{"compound": "bare m-HfO2(001) surface", "system": "surface Hf atom (bonded to 4 O, and to O of the adsorbate; 0.9 Å below the adsorbate-free surface's top heavy atom) beside intact adsorbed H2O2, surface coverage 0.95 nm⁻²", "method": "PBEsol ΔSCF on r2SCAN+rVV10 geometries", "remark": "its lab check passed, but had no case like this; the surface is metastable, as it has a lower form; at best metastable, as a reacted form is lower; a bond of the surface opens; less sure for a transition metal in a compound", "Hf 4f7/2 binding energy shift relative to the substrate peak [eV]": 0.25}